Calculated properties

[LAK on r2SCAN geometries] low-density non-crystalline InGaZnO4 (mass density 5.53 g/cm³), O atom (bonded to 2 In and 2 Zn at 1.96 to 2.16 Å), sample 2, generated by quenching, no defect introduced (remark: such values missed their lab check; a learned potential made the glass): nuclear quadrupole coupling constant C_Q of ¹⁷O = 1.71 MHz